DFT results

TlCaUCl$_{6}$ (thallium calcium uranium chloride) [P-31c] / r2SCAN+U / field gradient Vzz (Cl): -3.47 ×10²¹ V/m² / field gradient's asymmetry (Cl): 0.31 / quadrupole coupling size (Cl): 6.85 MHz / highest NQR line (Cl): 3.48 MHz
intermetallic Ba$_{2}$PdAl$_{7}$ [P-4m2] / r2SCAN / field gradient Vzz (Ba): -1.89 ×10²¹ V/m² / field gradient's asymmetry (Ba): 0.41 / quadrupole coupling size (Ba): 10.8 MHz / highest NQR line (Ba): 5.56 MHz / field gradient Vzz (Pd): 1.50 ×10²¹ V/m² / field gradient's asymmetry (Pd): 0.00
Sc$_{2}$V$_{2}$O$_{7}$ (scandium vanadium oxide) [Fd-3m] / r2SCAN+U / mean spins with what they induce (V): 1 μB
Cs3Bi3PaSe8 [R-3m] / r2SCAN+rVV10 / mean Bader basin volume (Cs): 38.3 Å³ / mean Bader basin volume (Bi): 23.9 Å³ / mean Bader basin volume (Pa): 21.7 Å³ / mean Bader basin volume (Se): 37.3 Å³
LaCoZn [C2/m] / r2SCAN / electrons per atom (filled shells, La 5d): 2.6 / band centre from the Fermi level (filled shells, La 5d): -1.96 eV / electrons per atom (filled shells, La 4f): 0.2 / band centre from the Fermi level (filled shells, La 4f): -1.38 eV / electrons per atom (filled shells, Co 3d): 7.9 / band centre from the Fermi level (filled shells, Co 3d): -2.03 eV
CaGaAl [Pnma] / r2SCAN / interband ε2 (0.5 eV): 30 / interband ε2 (0.75 eV): 21 / interband ε2 (1 eV): 31 / interband ε2 (1.25 eV): 27 / interband ε2 (1.5 eV): 26 / interband ε2 (2 eV): 27
elpasolite Rb$_{2}$NaHoF$_{6}$ / r2SCAN / bulk over shear modulus: 1.77 / longitudinal sound speed: 3.98 km/s / transverse sound speed: 2.26 km/s / mean sound speed: 2.51 km/s / Debye temperature: 291 K / minimum lattice thermal conductivity: 0.71 W/(m K)
intermetallic TiCr$_{2}$Mn$_{3}$ [P4/mmm] / r2SCAN (remark: metallic, and in good metals electrons carry most of the heat) / bulk over shear modulus: 1.23 / longitudinal sound speed: 5.20 km/s / transverse sound speed: 3.25 km/s / mean sound speed: 3.58 km/s / Debye temperature: 440 K / minimum lattice thermal conductivity: 1.1 W/(m K)
Ni$_{2}$IrGe (nickel iridium germanide) [P4/mmm] / r2SCAN / electrons per atom (filled shells, Ge 4p): 2.9 / band centre from the Fermi level (filled shells, Ge 4p): -5.10 eV
Sc$_{5}$AsS$_{5}$ [C2/m] / r2SCAN / wavelength (dip in reflectance): 720 nm / reflectance (dip in reflectance): 8 %
Li3CeSe3 [#148] / r2SCAN / calculated least direct gap: 1.10 eV
Rb2CrI5 [Cm] / r2SCAN+U+rVV10 shifted to the HSE06 gap / calculated onset above band gap: 0.19 eV / onset of direct absorption at 10 per μm: 2.05 eV / direct absorption at 589 nm: 11 per μm / efficiency of an ideal solar cell 0.5 μm thick by direct absorption: 25.6 %